Simulation summary

1. CsZr2Se4 in P2/m: r2SCAN+rVV10 net spin moment 0.00 μ_B/atom
2. InCoRh$_2$ in Fm$\bar{3}$m, No. 225: r²SCAN cell volume per atom 14.7 Å^3/atom
3. SnAuLa in P6$_3$mc, No. 186, temperature: 300: PET-OMat, anharmonic (SCPH), on a structure that the potential relaxed and DFT didn't lowest static phonon frequency in the supercell at 300 K (SCPH, machine-learned potential) 23 cm-1, static frequency of the softest cell-doubling mode at 300 K (SCPH, machine-learned potential) 24 cm-1, degree of anharmonicity σ at 300 K from SCPH with a machine-learning potential 0.23, vibrational free energy at 300 K from SCPH with a machine-learned potential -68.6 meV/atom, dynamical stabilization temperature (SCPH, machine-learned potential) 0.0 K
4. Eu3Mg in Immm: r²SCAN largest local moment 7.23 μ_B, μ_0M_s 1.85 T, abs((N_↑ − N_↓)/(N_↑ + N_↓)) at E$_F$ 26 %, magnetic energy difference ΔE = E$_{other}$ − E$_{FM}$ (lowest-energy other order) 26 meV per magnetic atom
5. Al$_3$NaCs$_2$F$_{12}$ in P4$_3$32, No. 212: r2SCAN0 calculated band gap 10.55 eV
6. vysotskite (PdS) in P42/m: HSE calculated band gap 0.85 eV; vs expt.: band gap = 1.6 eV (approximate, n-type)
7. Na₂CoS₂ in #137: r2SCAN+rVV10 net spin moment 0.00 μ_B/atom
8. CrTiGe in P$\bar{6}$2m, No. 189: r²SCAN largest local moment 2.46 μ_B, μ_0M_s 0.45 T, abs((N_↑ − N_↓)/(N_↑ + N_↓)) at E$_F$ 6 %, magnetic energy difference ΔE = E$_{other}$ − E$_{FM}$ (lowest-energy other order) 91 meV per magnetic atom